Task: estimate the binary-encounter-Bethe (BEB) theory on G0W0 levels//ωB97X-D3(BJ) result for gaseous IrI3 (name: iridium triiodide) (remark: not checked against measurements; a ground state's spin is unsure).
Answer: total cross section for ionization by electron impact at 70 eV 23.3 Å², total cross section for ionization by electron impact at 100 eV 21.5 Å², total cross section for ionization by electron impact at 200 eV 16.0 Å², total cross section for ionization by electron impact at 500 eV 8.93 Å² and total cross section for ionization by electron impact at 1000 eV 5.30 Å²

Task: estimate the binary-encounter-Bethe (BEB) theory on G0W0 levels//ωB97X-D3(BJ) result for gaseous AlCp (name: (cyclopentadienyl)aluminium) (remark: not checked against measurements).
Answer: total cross section for ionization by electron impact at 70 eV 15.5 Å², total cross section for ionization by electron impact at 100 eV 14.6 Å², total cross section for ionization by electron impact at 200 eV 11.2 Å², total cross section for ionization by electron impact at 500 eV 6.36 Å² and total cross section for ionization by electron impact at 1000 eV 3.81 Å²

Task: estimate the binary-encounter-Bethe (BEB) theory on Hartree-Fock orbitals with an ωB97M-V threshold result for gaseous NbCl4(NEtMe) (name: tetrachloro(ethylmethylamido)niobium) (remark: not checked against measurements).
Answer: total cross section for ionization by electron impact at 70 eV 25.2 Å², total cross section for ionization by electron impact at 100 eV 24.6 Å², total cross section for ionization by electron impact at 200 eV 19.5 Å², total cross section for ionization by electron impact at 500 eV 11.4 Å² and total cross section for ionization by electron impact at 1000 eV 6.88 Å²

Q: What does binary-encounter-Bethe (BEB) theory on G0W0 levels//ωB97X-D3(BJ) give for gaseous Sb(OMe) (name: methoxoantimony) (remark: not checked against measurements)?
A: The total cross section for ionization by electron impact at 70 eV is 9.68 Å², the total cross section for ionization by electron impact at 100 eV is 9.21 Å², the total cross section for ionization by electron impact at 200 eV is 7.11 Å², the total cross section for ionization by electron impact at 500 eV is 4.10 Å² and the total cross section for ionization by electron impact at 1000 eV is 2.46 Å².

Task: estimate the binary-encounter-Bethe (BEB) theory on G0W0 levels//ωB97X-D3(BJ) result for gaseous VCl3(NCO) (name: trichloro(isocyanato)vanadium) (remark: not checked against measurements).
Answer: total cross section for ionization by electron impact at 70 eV 17.6 Å², total cross section for ionization by electron impact at 100 eV 17.3 Å², total cross section for ionization by electron impact at 200 eV 14.0 Å², total cross section for ionization by electron impact at 500 eV 8.40 Å² and total cross section for ionization by electron impact at 1000 eV 5.13 Å²

Task: estimate the binary-encounter-Bethe (BEB) theory on G0W0 levels//ωB97X-D3(BJ) result for gaseous IrCl(PF3)2 (name: chlorobis(trifluorophosphine)iridium) (remark: not checked against measurements).
Answer: total cross section for ionization by electron impact at 70 eV 20.4 Å², total cross section for ionization by electron impact at 100 eV 20.8 Å², total cross section for ionization by electron impact at 200 eV 17.9 Å², total cross section for ionization by electron impact at 500 eV 11.3 Å² and total cross section for ionization by electron impact at 1000 eV 7.03 Å²

Task: estimate the binary-encounter-Bethe (BEB) theory on Hartree-Fock orbitals with an ωB97M-V threshold result for gaseous Y(NH2)(OEt)2 (name: amidodiethoxoyttrium) (remark: not checked against measurements).
Answer: total cross section for ionization by electron impact at 70 eV 20.5 Å², total cross section for ionization by electron impact at 100 eV 20.4 Å², total cross section for ionization by electron impact at 200 eV 16.6 Å², total cross section for ionization by electron impact at 500 eV 9.91 Å² and total cross section for ionization by electron impact at 1000 eV 6.05 Å²

Q: What does binary-encounter-Bethe (BEB) theory on G0W0 levels//ωB97X-D3(BJ) give for gaseous B(vinyl)3 (name: trivinylborane) (remark: not checked against measurements)?
A: The total cross section for ionization by electron impact at 70 eV is 17.9 Å², the total cross section for ionization by electron impact at 100 eV is 17.2 Å², the total cross section for ionization by electron impact at 200 eV is 13.4 Å², the total cross section for ionization by electron impact at 500 eV is 7.75 Å² and the total cross section for ionization by electron impact at 1000 eV is 4.67 Å².